First-principles data

## Fe4Sn6Y, film with its surfaces parallel to the (001) planes, film thickness ~9 Å, plane indexed on the ordered lattice, Si replacing the outermost Sn atoms
AM05 results
mean density of states in a window of roughly ±0.2 eV centred on EF: 0.946 states/eV per atom
degree of spin polarisation around EF: -28.54 %
largest on-site spin moment: 1.500 μ_B

## Ga3PtSr(100) surface (Cmcm), film 6.3 angstroms in thickness
hybrid DFT (HSE06) results
mean density of states in a window of roughly ±0.2 eV centred on EF: 0.380 states/eV per atom

## Li3SmBi2 (P-3m1)
DFT (PBEsol) results
remark: doubtful
mean density of states in a window of roughly ±0.2 eV centred on EF: 1.779 states/eV per atom

## Pd2NiTe2 (Ibam)
BEEF-vdW results
mean density of states in a window of roughly ±0.2 eV centred on EF: 0.588 states/eV per atom

## CaRhNiSi2 (I-4m2)
MS-B86bl results
mean density of states in a window of roughly ±0.2 eV centred on EF: 0.548 states/eV per atom

## Cu5Ni(010) surface (Amm2), film 7.5 angstroms in thickness
DFT (r2SCAN) results
mean density of states in a window of roughly ±0.2 eV centred on EF: 0.414 states/eV per atom

## Mo6Nb3W(010) surface (P2_1/m), film 4.5 angstroms in thickness
HSE12s results
mean density of states in a window of roughly ±0.2 eV centred on EF: 1.105 states/eV per atom

## Ca2Ga3Ni2(100) surface (C2/m), film 8.9 angstroms in thickness
SG4 results
mean density of states in a window of roughly ±0.2 eV centred on EF: 0.666 states/eV per atom

## Ni3Se4Te2(110) surface (C2/m), film 7.2 angstroms in thickness
hybrid DFT (HSE06) results
mean density of states in a window of roughly ±0.2 eV centred on EF: 0.337 states/eV per atom

## In2MgRh(001) surface (Cmcm), film 8.4 angstroms in thickness
hybrid DFT (HSE06) results
mean density of states in a window of roughly ±0.2 eV centred on EF: 0.365 states/eV per atom

## CTi3 (Immm)
HISS results
mean density of states in a window of roughly ±0.2 eV centred on EF: 0.592 states/eV per atom
mean Fermi velocity ⟨vF⟩: 3.693 10⁵ m/s

## AlCuPdZn(110) surface (P4mm), film 8.6 angstroms in thickness
HISS results
mean density of states in a window of roughly ±0.2 eV centred on EF: 0.248 states/eV per atom

## Au2Cu4Pt3(100) surface (C2/m), film 8.0 angstroms in thickness
rev-vdW-DF2 results
mean density of states in a window of roughly ±0.2 eV centred on EF: 0.634 states/eV per atom

## MgLa2Al (Fm-3m), (110) surface, 13.5 Å film
DFT (PBEsol) results
mean density of states in a window of roughly ±0.2 eV centred on EF: 1.003 states/eV per atom

## C2Hf4N3Zr(110) surface (C2/m), film 9.1 angstroms in thickness
hybrid DFT (HSE06) results
mean density of states in a window of roughly ±0.2 eV centred on EF: 0.233 states/eV per atom

## δ′-NTi2(101) surface, film 14.9 angstroms in thickness
DFT (r2SCAN) results
mean density of states in a window of roughly ±0.2 eV centred on EF: 0.638 states/eV per atom

## FeNi, film with its surfaces parallel to the (110) planes, parent-cubic {110} orientation, with a thickness of about 10 Å
hybrid DFT (HSE06) results
mean density of states in a window of roughly ±0.2 eV centred on EF: 0.261 states/eV per atom
degree of spin polarisation around EF: 9.37 %
largest on-site spin moment: 3.329 μ_B

## Ag4CuIn(11-20) surface (P3m1), film 8.8 angstroms in thickness
AM05 results
remark: doubtful
mean density of states in a window of roughly ±0.2 eV centred on EF: 0.409 states/eV per atom

## Ir2Rh(001) surface (I4_1/amd), film 11.4 angstroms in thickness
optB86b-vdW results
mean density of states in a window of roughly ±0.2 eV centred on EF: 1.154 states/eV per atom

## CuNpOP(100) surface (P4/nmm), film 7.4 angstroms in thickness
DFT (PBEsol) results
mean density of states in a window of roughly ±0.2 eV centred on EF: 1.632 states/eV per atom
degree of spin polarisation around EF: 91.68 %
largest on-site spin moment: 2.736 μ_B

## Fe8Zn (I4/mmm), (110) surface, 11.9 Å film
HISS results
mean density of states in a window of roughly ±0.2 eV centred on EF: 0.298 states/eV per atom
degree of spin polarisation around EF: -23.48 %
largest on-site spin moment: 3.363 μ_B

## F6NaRe(001) surface (Fm-3m), film 4.2 angstroms in thickness
DFT (LDA) results
mean density of states in a window of roughly ±0.2 eV centred on EF: 0.806 states/eV per atom
degree of spin polarisation around EF: 100 %
largest on-site spin moment: 1.430 μ_B

## Ba2ScO4 (I4/mmm), (001) surface, 6.6 Å film
DFT (r2SCAN) results
mean density of states in a window of roughly ±0.2 eV centred on EF: 1.297 states/eV per atom

## CMoW (P-3m1)
v2-sregTM results
mean density of states in a window of roughly ±0.2 eV centred on EF: 0.486 states/eV per atom

## Co2Fe2Mn3(11-20) surface (R-3m), film 4.8 angstroms in thickness
hybrid DFT (HSE06) results
remark: doubtful
mean density of states in a window of roughly ±0.2 eV centred on EF: 0.552 states/eV per atom

## GeIn2(110) surface (Fm-3m), film 9.5 angstroms in thickness
WC results
remark: doubtful
mean density of states in a window of roughly ±0.2 eV centred on EF: 0.556 states/eV per atom

## AlB4Mg(11-20) surface (P6/mmm), film 7.6 angstroms in thickness
DFT (PBEsol) results
mean density of states in a window of roughly ±0.2 eV centred on EF: 0.227 states/eV per atom

## NiSe2 (P-3m1), isolated sheet, 2-layer stack
TASK results
mean density of states in a window of roughly ±0.2 eV centred on EF: 0.430 states/eV per atom

## IrRu2(10-10) surface (P-3m1), film 7.0 angstroms in thickness
DFT (PBEsol) results
mean density of states in a window of roughly ±0.2 eV centred on EF: 1.258 states/eV per atom

## Hf3PtS4Te4 (P2/m), isolated sheet, 2-layer stack
MS-PBEl results
mean density of states in a window of roughly ±0.2 eV centred on EF: 0.274 states/eV per atom

## La2NiSn4(110) surface (Amm2), film 4.8 angstroms in thickness
hybrid DFT (HSE06) results
mean density of states in a window of roughly ±0.2 eV centred on EF: 0.428 states/eV per atom

## Ni2PdPt(11-20) surface (R-3m), film 6.7 angstroms in thickness
DFT (r2SCAN) results
mean density of states in a window of roughly ±0.2 eV centred on EF: 0.697 states/eV per atom
degree of spin polarisation around EF: -50.96 %
largest on-site spin moment: 1.172 μ_B